[r2SCAN+rVV10] Y2SiP (space group Cmcm): ΔH_f = -1.39 eV/atom
[DD-RSH-CAM with spin-orbit coupling] AlAs: calculated DD-RSH-CAM minimum direct gap minus fundamental gap = 0.94 eV
[AMSET without the carriers' screening of phonons (r2SCAN's bands fitted to HSE06's, with spin-orbit coupling)] BiSc3S6 (space group No. 11): electron mobility at 900 K (AMSET) = 1 cm²/Vs, AMSET-calculated power factor (PF) at 900 K, maximised over electron concentration = 1.0 μW/(cm K²), Seebeck coefficient calculated with AMSET at 900 K and an electron concentration of 10¹⁹ cm⁻³ = -479 μV K⁻¹, peak n-type ZT at 900 K with an assumed lattice thermal conductivity = 0.09, AMSET-calculated n-type mobility at 900 K along the axis with the second-highest mobility = 0.0 cm²/Vs, intrinsic electron–polar-phonon scattering rate at 900 K = 699.9 per ps
[Meep, on r2SCAN+rVV10] Bi4SeS2 (space group R-3m): wire-grid PER at 193 nm = 4.5 dB, wire-grid transmittance T at λ = 193 nm = 19 %
[r²SCAN] SrSi2 (space group No. 164): net spin moment = 0.00 Bohr magnetons per atom
[r2SCAN+rVV10] BiInTa2O8 (space group No. 2), (001)-oriented surface: surface formation energy = 0.97 J/m^2
[r²SCAN] SrIn2P2 (space group P63/mmc), (10-10) surface: surface formation energy = 0.71 J/m^2
[r²SCAN] Ca3InN3 (space group No. 176): D_calc = 3.82 g cm⁻³, formation energy with respect to competing phases = 76 meV per atom, E_coh = 4.02 eV/atom
[HSE] LiInTeS (space group No. 24): calculated smallest direct band-gap energy E_g,dir = 2.48 eV
[r2SCAN+rVV10] Nd2InNbO7 (space group Imma): ΔH_f = -3.15 eV/atom
[r²SCAN] CaRhAl (space group Pnma), (101) surface: work function φ = 2.84 eV
[r²SCAN] A15 Mo3Ga (space group Pm-3n): square root of the Fermi-surface average of v_F² = 4.86 10⁵ m/s, a-axis plasma energy ħω_p = 4.33 eV, plasma frequency along the b axis = 4.33 eV, c-axis plasma frequency = 4.33 eV
[r²SCAN] CaY2Te4 (space group No. 10), (001)-oriented surface: surface formation energy = 0.42 J/m^2
[Boltzmann equation in the hybrid HSE06, with S's mass set to 79] Mg3Se2S (space group P-3m1), temperature: 300, mass of: S, mass: 79.0: average lattice thermal conductivity at 300 K from the Boltzmann transport equation (HSE06, mass of one element changed) = 5.57 W/(m K), maximum directional κ_lat at T = 300 K from the phonon BTE with HSE06 force constants and an artificial mass for one element = 6.18 W/(m K), lattice thermal conductivity along the least conductive direction at 300 K (BTE, HSE06, atomic mass of one element changed) = 5.27 W/(m K), κ_L,max/κ_L,min at 300 K (HSE06 phonon BTE, mass of one element altered) = 1.17, average isotopically pure lattice thermal conductivity at 300 K (BTE, HSE06, atomic mass of one element changed) = 5.68 W/(m K), phonon ⟨Γ/ω⟩ at 300 K (HSE06, BTE, modified mass for one element) = 3.62 %
[r²SCAN] HfNb5C6 (space group C2/m): D_calc = 8.66 g cm⁻³, formation energy with respect to competing phases = 4 meV per atom, E_coh = 7.74 eV/atom, density of states at the Fermi level = 0.33 per eV per atom
[AMSET without the carriers' screening of phonons (r2SCAN's bands fitted to HSE06's, with spin-orbit coupling)] Ag2InGaTe4 (space group I-4): thermoelectric power from AMSET for 10¹⁹ holes/cm³ at 900 K = 418 μV K⁻¹, polar optical phonon scattering rate of holes in the pure crystal at 900 K = 96.4 per ps, Fröhlich scattering fraction for holes in the impurity-free crystal at 900 K = 87 %
[phonons at Γ and the response to a field (r2SCAN+rVV10)] Sb2S3 (space group Pnma): zero-frequency dielectric constant ε(0) given to AMSET = 68.1, effective polar optical phonon energy = 25 meV
[phonons alone in r2SCAN, at 300 K] Sr3ZnAl4 (space group No. 59): conduction-electron mean free path at 300 K calculated with r2SCAN plus any correction for spin-orbit interaction = 13.8 nm, intrinsic (phonon-limited) resistivity ρ at 300 K = 37.85 μΩ-cm
[r2SCAN, for the best-conducting or the mean polarisation] La10Si8O3 (space group No. 191) (remark: above a zero of ε1 at 0.84 eV that is too damped to count): ħω_p of the lowest plasmon (most conductive polarisation or polarisation average) = 13.35 eV
[HSE] Hf2(CN2)N2 (space group No. 164): net spin moment = 0.00 Bohr magnetons per atom
[r²SCAN] Ba4GaO (space group No. 11), (11-1)-oriented surface: surface formation energy = 0.34 J/m^2
[G0W0 from r2SCAN] spinel ZnGa2O4: G₀W₀ onset energy for fast impact ionization by hot electrons = 12.9 eV, G0W0 onset energy for rapid impact ionization by hot holes = 12.1 eV, electron lifetime τ(E_c + 15 eV) from G_0W_0 = 4.12 fs, calculated G₀W₀ QP energy gap taken as input to the ionization rates = 4.98 eV
[r2SCAN+rVV10] Rb2HgAsI6 (space group No. 225): V/N = 40.6 Å³ per atom
[r2SCAN+rVV10] Ti3ZnN (space group No. 63), (010)-oriented surface: work function φ = 4.09 eV